Calculated properties

formula	system	theory	remark	result
a-C:H with a hydrogen content of 36 at.% (simulation cell C96H54)	one H2 molecule, at one cell's lowest site, centred 2.41 Å from the nearest atom of the undisturbed glass, closest contact H to H 2.23 Å, at rest	r²SCAN+rVV10	the glass is a bond-switching model	molecular Bader charge -0.01 e; length of the intramolecular bond (r_intra) 0.748 Å; displacement of the most displaced atom of the amorphous host 0.06 Å; host strain energy 0.00 eV
gallium and tantalum co-doped o-HfO2 (Pbcn), dopant contents 12.5% Ga and 12.5% Ta of cation sites	stress-free, one quasi-random Hf24Ga4Ta4O64 cell	r²SCAN+rVV10	not checked against measurements	energy above the polar orthorhombic phase (Pca2_1) -0.6 meV per formula unit
non-crystalline TiO2 with 4.1 surface OH groups per square nanometer	reaction O-H* + Ru(EtCp)(dmpd) → O-Ru(dmpd)* + EtCpH (Ru(EtCp)(dmpd) = (2,4-dimethylpentadienyl)(ethylcyclopentadienyl)ruthenium), 1.46 nm² cell	r²SCAN+rVV10	not checked against measurements; one patch of a glass that a learned potential made	reaction energy to the adsorbed products, relative to the separated reactants -0.57 eV; reaction energy to the fully separated products, referenced to the separated reactants 1.09 eV; energy required to desorb the gaseous product 1.66 eV
a single Cu adatom on Cu(100)	unreacted with the surface	r²SCAN+rVV10	this method missed its lab check	binding energy relative to the free atom (positive = bound) 3.41 eV